LDA run on chalcopyrite ZnGeSb₂, (001) in-plane biaxial strain of +3%, no out-of-plane cell relaxation finished: minimum optical phonon frequency ω_min at the Γ point (imaginary modes negative) = 56.52 1/cm
PBEsol run on magnesia (MgO) (space group P3m1, No. 156), cell parameters taken from ZnO finished: minimum optical phonon frequency ω_min at the Γ point (imaginary modes negative) = 79.87 1/cm
optB88-vdW run on K₃ClBr₂ (space group P3̄m1, No. 164), under 2 GPa finished: theoretical minimum direct energy gap = 4.789 eV
HSE06 run on SrMgCdH₆ (space group P312, No. 149) finished: theoretical E_gap = 3.08 eV